DFT results

Ge2S3 in R-3 by rVV10 → lowest zone-center optical phonon frequency (negative if imaginary) 72.27 cm⁻¹
TaPt in Cmcm, +3% biaxial strain in the (010) plane, other dimensions held by GGA-PBEsol → lowest zone-center optical phonon frequency (negative if imaginary) 69.74 cm⁻¹
BiF5N2 in Immm, on the lattice of SbN2F5 by HSE06+D3(BJ) → lowest zone-center optical phonon frequency (negative if imaginary) 37.96 cm⁻¹
CMgN2 in P63/mmc, +2.25% shear strain between [1-100] and [11-20] by r²SCAN → lowest zone-center optical phonon frequency (negative if imaginary) 34.72 cm⁻¹, Tr(κ_L)/3 at 300 K 21.75 W m-1 K-1, phonon thermal conductivity perpendicular to the c-axis at 300 K 22.56 W m-1 K-1, direction-averaged lattice contribution to the thermal conductivity at 300 K with every element isotopically pure 22.42 W m-1 K-1